crystal & space group & method & theoretical energy gap [eV] \\
\hline
Cu$_{2}$ZnSiSe$_{3}$S & Cm, No. 8 & r²SCAN & 1.0 \\